DFT results

PBEsol predicts that Σ3 (111)[1-10] symmetric tilt grain-boundary diffusion of the substitutional Nb–vacancy pair, vacancy on Ni sites, in CsCl-type NiAl (remark: not checked against measurements; the defect's lowest form includes an antisite, and might come apart) has an E_seg relative to the same defect in bulk NiAl (negative = bound) of -1.28 eV.